r2SCAN+rVV10 run on ZrSiO4 glass, reaction Zr-O + H2O → Zr-OH + H-O of one molecule with one Zr-O bond, with the unreacted molecule adjacent to a single typical 2.12 Å bond, target Zr 7-fold coordinated by O, leaving O 3-fold by Zr at 109° and 132° to the bond (remark: a learned potential made the glass; other bonds change too) finished: interatomic distance from the attacked Zr center to the leaving-group O = 2.09 Å, Zr(attacked)–O(molecule) distance = 4.67 Å, d(O_molecule–H_transferred) = 0.98 Å, r(leaving O···transferred H) = 3.00 Å
r2SCAN+rVV10 run on ZrO2 glass, reaction Zr-O + HCl → Zr-Cl + H-O of one molecule with one Zr-O bond, at one 1.94 Å bond picked for a low transition state and for a low product, with the attacked Zr bonded to 6 O, and the leaving O to 2 Zr at an angle of 150° to the bond, in the product (remark: a learned potential made the glass; other bonds change too; the molecule falls apart with no barrier) finished: interatomic distance from the attacked Zr center to the leaving-group O = 3.92 Å, Zr(attacked)–Cl(molecule) distance = 2.59 Å, d(Cl_molecule–H_transferred) = 2.01 Å, r(leaving O···transferred H) = 0.98 Å